{"formula": "SnPb2SSe2", "sg": "Immm", "case": "+1.5% strain along the [100] axis, no transverse cell relaxation", "xc": "DFT (PBEsol)", "total energy per atom referenced to zero strain [meV per atom]": 1.704, "stress along the uniaxial loading direction (positive for tension) [GPa]": 1.365}
{"formula": "BaSrHf2O6", "sg": "P4/mmm", "case": "-2.4% uniaxial strain along [001]", "xc": "DFT (PBEsol)", "total energy per atom referenced to zero strain [meV per atom]": 9.365, "stress along the uniaxial loading direction (positive for tension) [GPa]": -9.029}
{"formula": "thortveitite (scandium disilicate)", "sg": "C2/m", "case": "under biaxial strain of -1% in the (001) plane", "xc": "SevenNet-l3i5 (machine-learned potential)", "total energy per atom referenced to zero strain [meV per atom]": 1.701, "average of the two in-plane principal stresses (tension taken as positive) [GPa]": -2.322}
{"formula": "Ga4CaO7", "sg": "C2/c", "case": "ε_[001] = -3%, uniaxial", "xc": "DFT (PBE)", "total energy per atom referenced to zero strain [meV per atom]": 5.791, "stress along the uniaxial loading direction (positive for tension) [GPa]": -4.158}
{"formula": "ZrTi5N6", "sg": "C2/m", "case": "-3% biaxial strain in the (001) plane, other dimensions held", "xc": "PET-OMat-S (machine-learned potential)", "total energy per atom referenced to zero strain [meV per atom]": 40.68, "average of the two in-plane principal stresses (tension taken as positive) [GPa]": -23.63}
{"formula": "Sn2Pb2S2TeSe", "sg": "Pmm2", "case": "under biaxial strain of +2% in the (001) plane", "xc": "DFT (PBE)", "total energy per atom referenced to zero strain [meV per atom]": 5.256, "average of the two in-plane principal stresses (tension taken as positive) [GPa]": 1.423}
{"formula": "CuAu-I ordered In0.5Ga0.5As", "case": "ε_[110] = +2%, uniaxial", "xc": "DFT (PBEsol)", "total energy per atom referenced to zero strain [meV per atom]": 1.785, "stress along the uniaxial loading direction (positive for tension) [GPa]": 1.189}
{"formula": "wurtzite aluminum arsenide", "case": "-3.6% strain along the [11-20] axis, no transverse cell relaxation", "xc": "PET-MAD-S 1.6 (machine-learned potential)", "total energy per atom referenced to zero strain [meV per atom]": 12.47, "stress along the uniaxial loading direction (positive for tension) [GPa]": -5.018}